Within PBE, CoNi₄Si₁₀ (I4/mmm) ((001) biaxial strain, ε = +0.5%) is found to have a density of states within about 0.4 eV of the Fermi level of 0.251 states/eV per atom, an energy relative to the unstrained cell of 0.193 meV/atom and a mean in-plane stress, positive in tension of 0.713 GPa.